At the r2SCAN meta-GGA level, LaB7C3N4 (space group #176) shows a mass per unit volume of 2.67 g/cm^3, an energy above the lowest-energy combination of other phases of 88 meV per atom and a cohesive energy of 6.80 eV per atom.
At the r²SCAN+rVV10 level, KSbF5 (space group P1) shows a mass per unit volume of 3.78 g/cm^3, an energy above the lowest-energy combination of other phases of 42 meV per atom and a cohesive energy of 3.92 eV per atom.
According to r²SCAN+rVV10, ScCr5Te9 (space group #182) has a mass per unit volume of 6.28 g/cm^3, an energy above the lowest-energy combination of other phases of 86 meV per atom, a cohesive energy of 3.57 eV per atom and a density of states at the Fermi level of 0.36 per eV per atom.
Experiment gives MoO3 (Pnma) a density of 4.7 g/cm³ (298 K). At the DFT-LDA level, MoO3 (space group C2/c) shows a mass per unit volume of 4.32 g/cm^3 and an energy above the lowest-energy combination of other phases of 63 meV per atom.
According to r2SCAN meta-GGA, Ta7Rh24Pt9 (space group #187) has a mass per unit volume of 15.62 g/cm^3, an energy above the lowest-energy combination of other phases of 54 meV per atom, a cohesive energy of 6.40 eV per atom and a density of states at the Fermi level of 0.90 per eV per atom.
According to r2SCAN meta-GGA, Y3SiN4H (space group I4/mcm) has a mass per unit volume of 5.45 g/cm^3, an energy above the lowest-energy combination of other phases of 42 meV per atom and a cohesive energy of 5.85 eV per atom.
At the r2SCAN meta-GGA level, ZrPtGe (space group F-43m) shows a mass per unit volume of 10.15 g/cm^3 and a cohesive energy of 6.21 eV per atom.
Experimentally, TeO3 (α) has a density of 5.08 g/cm³. At the r²SCAN+rVV10 level, TeO3 (space group Pnma) shows a mass per unit volume of 6.30 g/cm^3, an energy above the lowest-energy combination of other phases of 21 meV per atom and a cohesive energy of 3.75 eV per atom.
At the r²SCAN+U level, Pb2NiF6 (space group I4/mmm) shows a mass per unit volume of 7.99 g/cm^3 and an energy above the lowest-energy combination of other phases of 10 meV per atom.
At the r²SCAN+rVV10 level, Na2Y2Hg3 (space group P4mm) shows a mass per unit volume of 7.40 g/cm^3, an energy above the lowest-energy combination of other phases of 19 meV per atom, a cohesive energy of 2.29 eV per atom and a density of states at the Fermi level of 0.52 per eV per atom.
According to r²SCAN+rVV10, Nb5S8F2 (space group #160) has a mass per unit volume of 4.23 g/cm^3, an energy above the lowest-energy combination of other phases of 43 meV per atom, a cohesive energy of 5.61 eV per atom and a density of states at the Fermi level of 0.19 per eV per atom.
According to r2SCAN meta-GGA, YMg15 (space group #156) has a mass per unit volume of 2.01 g/cm^3, an energy above the lowest-energy combination of other phases of 30 meV per atom, a cohesive energy of 1.86 eV per atom and a density of states at the Fermi level of 0.42 per eV per atom.
At the r2SCAN meta-GGA level, Sc2B3C (space group #63) shows a mass per unit volume of 3.59 g/cm^3, an energy above the lowest-energy combination of other phases of 83 meV per atom, a cohesive energy of 6.45 eV per atom and a density of states at the Fermi level of 0.20 per eV per atom.
When BaLu2S4 (Pnma) is measured, the density is 5.99 g/cm³ (CaFe2O4 type, X-ray density). At the r2SCAN meta-GGA level, BaLu2S4 (space group #62) shows a mass per unit volume of 5.91 g/cm^3, an energy above the lowest-energy combination of other phases of -78 meV per atom and a cohesive energy of 5.63 eV per atom.
At the r²SCAN+rVV10 level, CsSe3S3 (space group #2) shows a mass per unit volume of 3.61 g/cm^3, an energy above the lowest-energy combination of other phases of 66 meV per atom and a cohesive energy of 2.91 eV per atom.
At the r²SCAN+rVV10 level, CsPt6Te2 (space group #123) shows a mass per unit volume of 13.14 g/cm^3, an energy above the lowest-energy combination of other phases of 146 meV per atom, a cohesive energy of 4.94 eV per atom and a density of states at the Fermi level of 0.95 per eV per atom.
According to r2SCAN meta-GGA, Cs2Bi4O11 (space group #12) has a mass per unit volume of 6.68 g/cm^3, an energy above the lowest-energy combination of other phases of 20 meV per atom and a cohesive energy of 3.56 eV per atom.
In the lab, AuIn2 (Fm-3m) shows a density of 10.3 g/cm³. At the MS2 level, AuIn2 (space group Fm-3m) shows a mass per unit volume of 10.14 g/cm^3 and a density of states at the Fermi level of 0.34 per eV per atom.
At the r2SCAN meta-GGA level, CdZnF4 (space group #88) shows a mass per unit volume of 5.68 g/cm^3, an energy above the lowest-energy combination of other phases of 22 meV per atom and a cohesive energy of 3.53 eV per atom.
At the r2SCAN meta-GGA level, Mn8Co13As8 (space group #119) shows a mass per unit volume of 8.34 g/cm^3, an energy above the lowest-energy combination of other phases of 84 meV per atom, a cohesive energy of 3.99 eV per atom and a density of states at the Fermi level of 0.29 per eV per atom.
According to r2SCAN meta-GGA, CsBeNbSe4 (space group #82) has a mass per unit volume of 4.17 g/cm^3, an energy above the lowest-energy combination of other phases of 35 meV per atom and a cohesive energy of 4.07 eV per atom.
According to r2SCAN meta-GGA, HfSn4O10 (space group #51) has a mass per unit volume of 7.39 g/cm^3, an energy above the lowest-energy combination of other phases of 10 meV per atom and a cohesive energy of 5.43 eV per atom.
At the r2SCAN meta-GGA level, LaSn (space group #62) shows a mass per unit volume of 6.64 g/cm^3, an energy above the lowest-energy combination of other phases of -16 meV per atom, a cohesive energy of 4.51 eV per atom and a density of states at the Fermi level of 0.66 per eV per atom.
According to r2SCAN meta-GGA, RhAl2Si (space group #194) has a mass per unit volume of 5.21 g/cm^3, an energy above the lowest-energy combination of other phases of 212 meV per atom, a cohesive energy of 4.77 eV per atom and a density of states at the Fermi level of 0.33 per eV per atom.
At the r2SCAN meta-GGA level, Zr7N8 (space group #42) shows a mass per unit volume of 6.54 g/cm^3, an energy above the lowest-energy combination of other phases of 49 meV per atom, a cohesive energy of 7.05 eV per atom and a density of states at the Fermi level of 0.23 per eV per atom.
According to r2SCAN meta-GGA, CaLuCuS3 (space group Pnma) has a mass per unit volume of 5.20 g/cm^3, an energy above the lowest-energy combination of other phases of -11 meV per atom and a cohesive energy of 5.06 eV per atom.
At the r2SCAN meta-GGA level, Pd5Be4P (space group #38) shows a mass per unit volume of 8.15 g/cm^3, an energy above the lowest-energy combination of other phases of 84 meV per atom, a cohesive energy of 4.39 eV per atom and a density of states at the Fermi level of 0.25 per eV per atom.
At the r2SCAN meta-GGA level, Sr2CoTaO6 (space group #190) shows a mass per unit volume of 6.98 g/cm^3, an energy above the lowest-energy combination of other phases of -24 meV per atom and a cohesive energy of 6.17 eV per atom.
According to r2SCAN meta-GGA, K4Mo14N21 (space group #146) has a mass per unit volume of 5.98 g/cm^3, an energy above the lowest-energy combination of other phases of 92 meV per atom, a cohesive energy of 5.17 eV per atom and a density of states at the Fermi level of 0.21 per eV per atom.
According to r2SCAN meta-GGA, Cu2Si2As2SeS (space group #6) has a mass per unit volume of 4.65 g/cm^3, an energy above the lowest-energy combination of other phases of 2 meV per atom and a cohesive energy of 3.85 eV per atom.
When ZrC (Fm-3m) is measured, the density is 6730 kg/m³ and the cohesive energy is 7.79 eV per atom (NaCl type). According to r²SCAN+rVV10, rock-salt ZrC (space group Fm-3m) has a mass per unit volume of 6.59 g/cm^3, an energy above the lowest-energy combination of other phases of -70 meV per atom, a cohesive energy of 7.88 eV per atom and a density of states at the Fermi level of 0.13 per eV per atom.
According to r2SCAN meta-GGA, Li2Pd2Cu (space group #139) has a mass per unit volume of 7.16 g/cm^3, an energy above the lowest-energy combination of other phases of 73 meV per atom, a cohesive energy of 3.31 eV per atom and a density of states at the Fermi level of 0.22 per eV per atom.